Within r2SCAN meta-GGA, a (10-10)-oriented surface of gadolinium nickel boride Gd3Ni7B2 (space group P6_3/mmc) is found to have a vacuum work function of 3.3 eV.